Simulation summary

At the PBE+D3(BJ) level, monoclinic ordered MoS1.25Se0.75 (#6) ((001) biaxial strain, ε = +1.6%) shows a lattice parameter along the a axis of 5.617 Å, a unit-cell parameter b of 3.248 Å, a lattice constant c of 12.29 Å, a mass per unit volume of 5.786 g cm⁻³, an avg. NN distance rNN of 2.438 Å and a shortest Se–neighbor distance in the first coordination shell of 2.529 Å.
According to DFT (PBEsol), monoclinic ordered Sc0.25In0.75N (#8) has an average volume per atom of 15.2 Å³/atom.